Compound, Symmetry, System, Functional, Remark, Result
ZrGe₂SiTe₈, "C2/m, monoclinic", -, SevenNet-0 (machine-learned potential), doubtful: it relaxed to a cell whose proportions differ from the given one's by over 8%, atomic volume 30.4 Å³ per atom
Rh₂InGe₃, "Fmm2, orthorhombic", -, WC, -, electronic density of states near the Fermi level (within about 0.2 eV) 0.455 states/eV per atom
MgCdZn2S4, Cm, -, DFT-PBEsol, -, harmonic average of the effective mass of holes over crystal directions 0.466 m₀
FeNi₂RuSi₄, "Pm, monoclinic", at p = 6 GPa, MACE-MPA-0 (machine-learned potential), -, atomic volume 12.1 Å³ per atom
GeSi₂N₄, "P2₁/m, monoclinic", -, GFN1-xTB (tight binding), -, CBM effective mass 0.98 m₀
InNbO₂, "R3̄m, rhombohedral", -, DFT-PBEsol, -, formation energy per atom -1.73 eV atom⁻¹
MoZrN₂, "P6₃/mmc, hexagonal", -, DFT (r2SCAN), -, "mass per unit volume 8.110 g cm⁻³; nearest-neighbor distance averaged over all atoms 2.195 Å; unit-cell edge length a 2.922 Å; unit-cell edge length c 11.92 Å; ⟨dNN⟩ (Zr site, 6-fold coordination) 2.375 Å"
HfSe₂, -, "two-dimensional crystal, keeping the HfS₂ lattice", DFT-PBEsol, -, "nearest-neighbor distance averaged over all atoms 2.638 Å; geometric thickness (center to center of the outermost atoms) 3.249 Å; ⟨dNN⟩ (Se site, 3-fold coordination) 2.638 Å"
Cd₂Sn₂C₃, "R3m, rhombohedral", -, SevenNet-l3i5 (machine-learned potential), -, lowest Γ-point phonon frequency excluding acoustic modes (imaginary reported as negative) 34.60 cm^-1
NbCrN₂, "P3m1, trigonal", -, PET-OMat-S (machine-learned potential), -, formation energy per atom -0.62 eV atom⁻¹
PbAl2HfO6, R32, -, DFT-PBE, -, harmonic average of the effective mass of holes over crystal directions 1.371 m₀
NiAs-type MnTe, -, "[0001] axis strained by -4.5%, remaining dimensions unchanged", DFT-PBE, doubtful, electronic density of states near the Fermi level (within about 0.2 eV) 0.283 states/eV per atom
MoNbAl4, P2, at 10 GPa, DFT-PBE, -, atomic volume 15.2 Å³ per atom
Th₂InH₄, "I4/mcm, tetragonal", -, r2SCAN+SOC, -, atomic volume 14.1 Å³ per atom
Sr₂TiRuO₆, "I4/m, tetragonal", -2.4% (100) biaxial strain, DFT-PBE, -, electron spin polarization in an energy window around EF -68.47 %; largest local magnetic moment (spin contribution) 1.357 μB; average in-plane stress (tensile positive) -8.387 GPa
RhCo₂Ag, "P3m1, trigonal", -, DFT (r2SCAN), doubtful: it includes the strain energy of another functional's geometry, formation energy per atom 0.18 eV atom⁻¹